Computed values

RbAgNa2SeS (Imm2); HSE06; computed energy gap: 1.5 eV
Hf4ZnCu (P4/mmm); HSE06; computed energy gap: 0.0 eV
Na2Ag2TiSe4 (C222); LDA; computed energy gap: 0.8 eV
Ga2Al2As3Sb (C2); PBEsol; computed energy gap: 0.7 eV